{"formula": "IrAu2Zn5", "sg": "C2/m", "case": "neutral vacant Au site, 32-atom supercell, referenced to the pure elements", "xc": "r²SCAN+rVV10", "defect formation enthalpy ΔHf [eV]": 0.54}